Q: What does ωB97X-D3(BJ) give for the vapor-phase oxidative addition (OA) step Ni(CO)$_{3}$ + Cl$_{2}$ → NiCl$_{2}$(CO)$_{3}$?
A: The distance between the formerly bonded Cl atoms in the product is 4.37 angstrom, the Mayer bond order of the broken Cl–Cl bond in the product is 0.00, the r(Ni–Cl) for the bond formed in the product is 2.23 angstrom, the Mayer's bond order for the new nickel-chlorine bond in the reaction product is 0.87 and the Hirshfeld charge at the Ni center of the product is 0.21 e.